Simulation summary

N12-SX run on trigonal TeP2O6F2 in P-3, No. 147, nanosheet, layer count 2 finished: valence band maximum below the vacuum level = 8.2 eV
rev-vdW-DF2 run on trigonal GaTeSiAs in P3m1, No. 156, nanosheet, 1 layer thick (remark: doubtful) finished: valence band maximum below the vacuum level = 5.6 eV
hybrid DFT (HSE06) run on orthorhombic SnGe2 in Imma, No. 74, (110) surface, slab thickness 9.9 Å, H-passivated finished: valence band maximum below the vacuum level = 4.9 eV
hybrid DFT (HSE06) run on orthorhombic BaHfSe3 in Cmcm, No. 63, (001) surface, 13.0 Å slab finished: valence band maximum below the vacuum level = 5.0 eV